Simulation summary

With r²SCAN+rVV10, we obtain for Al(iPr)3 adsorbed on hydroxylated α-Al2O3(0001), with 15.3 bridging OH per nm² (coverage 0.73 per nm², intact) a net Bader charge of the adsorbate of 0.04 e and a vacuum-level change caused by the adsorbate of 0.89 eV.
With RPBE//rev-vdW-DF2, we obtain for Si3H8(ads) → SiH3SiH2(ads) + SiH3(ads) on Mo3Si(110) with Si termination (remark: an earlier saddle may be higher; it probably has a faster way to split) an activation energy from the adsorbed reactant of 0.39 eV and a transition-state energy relative to the gas-phase reactant of -0.56 eV.
Calculations on one CO molecule in non-crystalline SiO2 (at one cell's lowest site, centred 3.34 Å from the nearest atom of the undisturbed glass, closest contact C to O 3.23 Å) with r²SCAN on r²SCAN+rVV10 geometries (remark: not checked against measurements; a learned potential made the glass) yield an energy of solution from the gas phase (negative if energetically favourable) of -0.12 eV.
Calculations on an In atom (neighbours O at 2.13, 2.14, 2.15 and 2.20 Å; nearest metal Ga at 3.12 Å; 1.36 Å from the defect) at an O vacancy (charge +1; the missing O was bonded to 1 In and 2 Ga; nearest metals In at 1.4 Å, Ga at 1.8 Å, Ga at 3.2 Å, Ga at 3.3 Å and Ga at 3.4 Å) in amorphous InGaZnO_x (In/Ga/Zn molar ratio 1/4/1) with r2SCAN (remark: not checked against measurements; a learned potential made the glass; this method's Ga and In couplings were 30 to 70% too small in two measured radicals; the isotropic part lacks core polarization; this form is never the stable one in HSE06) yield an A_iso(¹¹⁵In) of 1913 MHz, a principal value of A(¹¹⁵In) with the smallest magnitude of 1847 MHz, a ¹¹⁵In hyperfine coupling tensor principal component (intermediate in magnitude) of 1854 MHz and a largest-magnitude eigenvalue of the In-115 hyperfine matrix of 2037 MHz.
Calculations on the reaction Ru(CH3)* + H* → Ru* + CH4* on Ru(0001) with rev-vdW-DF2 (remark: this method missed its lab check; only an estimate, as no saddle converged) yield a ΔE‡ from the separately adsorbed reactants of 0.83 eV.
With PBE0-D3(BJ)//ωB97X-D3(BJ), we obtain for the gas-phase dissociative ionization e⁻ + c-Si6H12 → H11Si6⁺ (SMILES [SiH]1[SiH2][SiH2][SiH2][SiH2][SiH2]1) + H + 2 e⁻ (parent molecule: cyclohexasilane) (remark: not checked against measurements) a thermodynamic energy threshold E_thr at 0 K of 9.93 eV.
Calculations on the reaction Ru(dmbd)(CO)2* + H2 → Ru(dmbd)(CO)(H2)* + CO on OH-terminated amorphous HfO2 (6.7 groups/nm²) bearing Ru(dmbd)(CO)2* formed from Ru(dmbd)(CO)3 by CO elimination (1.19 nm² cell, gas at 10 Pa) with transition-state theory on rev-vdW-DF2//r²SCAN+rVV10 (remark: not checked against measurements; a higher saddle may lie on the way; one patch of a glass that a learned potential made; the ligand could probably leave far faster unaided; the precursor's own reaction is doubtful; the saddle covers only part of the step; with estimated vibrations) yield a base-10 logarithm of the unimolecular rate constant from the adsorbed state in s⁻¹ at 250 °C of -0.4.
Calculations on O3 adsorbed on the clean β-Si3N4(0001) surface (coverage 0.67 per nm², intact) with r²SCAN+rVV10 (remark: not checked against measurements; the surface is metastable, as it has a lower form; at best metastable, as a reacted form is lower in r2SCAN+rVV10) yield an adsorption energy E_ads (negative = exothermic) of -3.50 eV.
With r2SCAN, we obtain for a Ga atom (bonded to 4 O at 1.82 to 1.86 Å) (the higher in coupling of 2 such) in amorphous Ga-Zn oxide (Ga:Zn = 5:1) (defect-free, quenched sample 2) (remark: such values missed their lab check; a learned potential made the glass) a nuclear quadrupole coupling constant C_Q of ⁷¹Ga of 14.1 MHz and a quadrupolar asymmetry of 0.72.
With PBEsol on r²SCAN geometries, we obtain for the Ge_Co defect in CoSi2 (cobalt disilicide) in Fm-3m, No. 225 (rich limits set by the pure elements or spontaneous vacancies, ignoring other compounds) (remark: not checked against measurements) a defect formation energy of dissolved Ge, Co-rich chemical potentials, bulk Ge reference of 2.39 eV and a defect formation energy of dissolved Ge, Si-rich chemical potentials, bulk Ge reference of 0.66 eV.
With r²SCAN+rVV10, we obtain for the reaction Al-O + NH3 → Al-NH2 + H-O of one molecule with one Al-O bond in non-crystalline HfAl2O5 (at the bond with the lowest transition state found) (remark: barely checked against measurements; a learned potential made the glass; probably about 0.2 eV too low, to judge by coupled cluster on molecules; the search is unsure in glasses with a metal; includes the molecule's move from another atom, where it may react more easily) an activation energy relative to the molecule's lowest-energy state next to the bond of 0.32 eV.
With r²SCAN-D4//ωB97X-D3(BJ), we obtain for the gas-phase ion-pair formation e⁻ + SeH(NHMe) → Se(NHMe)⁺ + H⁻ + e⁻ (remark: not checked against measurements) a thermodynamic energy threshold E_thr at 0 K of 10.11 eV.
Calculations on the gas-phase dissociative ionization e⁻ + SnCl3(NHMe) → SnCl2(NHMe) + Cl⁺ + 2 e⁻ with B2GP-PLYP-D3(BJ)//ωB97X-D3(BJ) (remark: not checked against measurements) yield a thermodynamic energy threshold E_thr at 0 K of 16.35 eV.
Calculations on Pd substituting for Al at the (111) coherent twin boundary in Al (aluminum) in Fm-3m, No. 225 with r²SCAN (VASP) (remark: this method missed its lab check) yield a change in fault energy per 1% of sites, estimated for a dilute random solid solution of 3.5 mJ/m².
Calculations on F on the O site of an amorphous HfO2 film stacked between Pt(111) electrodes (9.0 Å from the electrode's outer plane at interface 1, in the amorphous HfO2, at a site bonded to 4 Hf, 9.9×10¹³ per cm²) with LAK (remark: one site in one model; the charge is unsure; run without spin) yield a stable charge state for E_F at the electrode Fermi level of 1 e.
Calculations on N on Si's site in zinc-blende SiGe in F-43m (an ordered alloy, charge 0, Td symmetry) with PBEsol at r²SCAN's lattice (remark: the cell may be too small; may depend on the cell's size and k-points) yield a ⟨d(N–Ge)⟩ over 4 Ge neighbors of the defect N of 2.129 Å.